Simulation summary

Crystal, Space group, System, Functional, Remark, Result
Ru7Ta(10-10), P-6m2, "terminated by 2 Ru, with TaRu beneath", r²SCAN, -, WF 4.65 eV
BaCuSe4Ta(102), P21/m, "terminated by Se (out of 3 Se), with Cu, Ta, Ba, Se, 2 Se (out of 3 Se) and 3 Se beneath, from the bulk band edges", HSE, -, conduction band minimum below the vacuum level 3.53 eV
I3O9Tl2, P-1, "vacancy on the O sublattice (V_O), Wyckoff site 2i, x = 0.41, y = 0.2, z = 0.41", r²SCAN with HSE06 band edges, "further charges may be stable; From another starting structure this defect rearranged the whole cell, so a lower form exists, its energies are upper limits, and its levels may be wrong", transition level (2+/0) above Ev 1.19 eV; transition level (2+/0) below Ec 1.77 eV
AsPSiZn(110), I212121, "ZnSiP2-terminated, with ZnSiAs2 beneath, from the bulk band edges", HSE, -, ionization potential 5.65 eV
bulk 2H-S2W, -, "interstitial H diffusion, charge state +1", r²SCAN, this method missed its lab check, migration barrier in the (0 0 1) plane 0.28 eV
BaMgO2, P4/nmm, "Mg on Ba's site, in the growth that favours it most", r²SCAN with HSE06 band edges, -, formation energy ΔEf with the Fermi level at the center of the bandgap 1.83 eV
Mg5O6Zn(111), C2/m, "Mg2O2-terminated, with MgZnO2 beneath", r²SCAN, -, displacement of surface oxygen atoms away from the middle of the slab 0.03 Å; displacement of surface magnesium atoms away from the middle of the slab -0.07 Å
Er2O13Te5, P-1, -, r²SCAN+rVV10, 4f levels left out, E_exfol 48.7 meV Å⁻²; energy of exfoliation 69 meV atom⁻¹; monolayer ionization potential 5.82 eV; E_vac − E_CBM (monolayer) 2.26 eV
CaMgSe2, R-3m, "substitutional La on the Ca site (La_Ca), in the growth limit that most favours this defect", r²SCAN with HSE06 band edges, further charges may be stable, formation energy ΔEf with the Fermi level at the center of the bandgap -0.25 eV
Sn2YZn, P4/nmm, dilute Cu impurity, r²SCAN, it replaces Zn, ΔH_sol at saturation 0.01 eV; volume change ΔV -2.4 Å³ per solute atom
AuLaO, P4/nmm, vacancy on the O sublattice (V_O), r²SCAN with HSE06 band edges, "The perfect crystal gains by a distortion that a defect or a carrier set off in another calculation, so it is probably unstable at 0 K, and these numbers are for the undistorted form; Its formation energy is below zero at every Fermi level, so either the crystal takes up this defect in bulk, or a competing phase that would limit it isn't listed", double donor level (2+/1+) above Ev 0.34 eV; double donor level (2+/1+) below Ec 0.04 eV; donor level (1+/0) above Ev 0.37 eV; donor ionization energy (1+/0) 0.01 eV
SnS0.5Se0.5, Pnma, random alloy, HSE, -, "band gap to the lowest conduction state at the zone centre (Γ) 1.37 eV; energy gap Eg from the VBM to the CB valley at k ≈ (0, 0.49, 0.12) 1.43 eV"
wurtzite AlN, -, Be–Y complex (Be_Al–Y_Al), r²SCAN, -, acceptor ionization energy (0/1-) 0.69 eV
TlNdP2S7, P21/c, "(110) surface, ending in S over TlS", r²SCAN+rVV10, 4f levels left out, isotropic part of the surface stress tensor (positive for tension) 0.2 N/m
O6Ta2Zn, P42/mnm, -, r²SCAN with HSE06 band edges, -, p-type Fermi-level pinning energy relative to the valence band maximum 2.02 eV; n-type doping limit below the CBM 0.67 eV
SrNi(CN)4·5H2O(010), C2/m, "terminated by 2 H, with 2 H and 2 N beneath, from the bulk band edges", r²SCAN+rVV10, -, conduction band minimum below the vacuum level 4.16 eV